Calculated properties

amorphous phase of SiO$_{2}$, one NO molecule, lowest-energy site in one cell, centered 3.14 Å from the nearest atom of the pristine glass, shortest contact N–O 2.99 Å by r2SCAN+rVV10 (remark: not checked against measurements; a learned potential made the glass; the search can miss sites where the gas takes an electron or reacts) → E(host + dissolved gas) − E(host) − E(free gas) -0.37 eV, zero-point energy correction to the solution energy 0.02 eV
NHN(ads) → NH(ads) + N(ads) on the Mo(110) surface by harmonic transition-state theory on optB88-vdW//rev-vdW-DF2 (remark: the same calculation in rev-vdW-DF2 missed its lab check on barriers) → log10(k$_{1}$/s⁻¹), forward step, T = 200 °C 10.5, log10(k$_{1}$/s⁻¹), forward step, T = 300 °C 11.0, log10(k$_{1}$/s⁻¹), forward step, T = 400 °C 11.4, 300 °C reverse rate constant per site at unit coverages, log10(k/s⁻¹) -8.8
C$_{2}$H$_{4}$* → CH$_{2}$CH* + H* on the Mo/Si-terminated (110) surface of tetragonal MoSi$_{2}$ by harmonic transition-state theory on RPBE//rev-vdW-DF2 → log10(k$_{1}$/s⁻¹), forward step, T = 200 °C 7.9, log10(k$_{1}$/s⁻¹), forward step, T = 300 °C 8.9, log10(k$_{1}$/s⁻¹), forward step, T = 400 °C 9.5, 300 °C reverse rate constant per site at unit coverages, log10(k/s⁻¹) 8.4, log₁₀ of the surface reaction probability per collision from the gas phase at 300 °C -5.6
freestanding Hf$_{0.5}$Zr$_{0.5}$O$_{2}$ membrane with (100) faces and 2 cation layers, derived from the centrosymmetric Pbcn polymorph, bare slab with cations ordered in alternating Hf and Zr planes, Miller indices for a 4.9 × 5.7 × 5.2 Å cell by r2SCAN+rVV10 (remark: not checked against measurements; the film left that phase as it relaxed, and what it became depends on the search) → separation of cation layers 1 and 2 (layer 1 outermost, mean of the two faces) 2.705 Å